Crystal	Symmetry	Case	Theory	Result
Pt2PdAl	P4/mbm	Ir atom occupying a Pt lattice site, 1-in-16 replacement	HSE06	substitution energy E_sub 0.5 eV
MnAsSe4	-	sheet	PBEsol	work function φ 5.3 eV
Y3RuAl3Sn2	P-62m	-	PBEsol	lowest q = 0 optical phonon frequency ν_opt (minus sign if imaginary) 111.0 cm^-1
Te4O9	R-3	Ir atom occupying a Te lattice site (6-fold site), 1-in-16 replacement	LDA	net magnetic moment of the simulation cell (spin only) 3.005 μ_B; maximum atom-resolved spin moment 1.330 μ_B
YSc2In3Se6	C2/m	Tl atom occupying an In lattice site (site 1 of 2), 1-in-9 replacement	r2SCAN	unit-cell edge length a 6.934 Å; unit-cell parameter b 11.99 Å; c lattice constant 8.015 Å; ⟨d⟩ from the doped site to its 6 NNs 3.269 Å; atomic volume change ΔΩ/Ω0 0.295 %
cotunnite HfO2	Pnma	Co substituting for Hf, 12.5% Co	PBEsol	net magnetic moment of the simulation cell (spin only) 3 μ_B; maximum atom-resolved spin moment 1.984 μ_B
MoSiC2	R3m	-	PET-MAD-S 1.6 (machine-learned potential)	G_VRH 106.6 GPa; E_Hill 273.5 GPa; elastic modulus C11 381.6 GPa; elastic modulus C12 124.6 GPa; elastic modulus C13 114.6 GPa; elastic modulus C33 425.2 GPa
Fe2CoB2	P4/mbm	(101) slab, film thickness 7.6 Å	HSE06	density of electronic states g(E) within roughly 0.2 eV on either side of the Fermi level 0.192 states/eV per atom; DOS spin polarization near EF 9.87 %; maximum atom-resolved spin moment 3.017 μ_B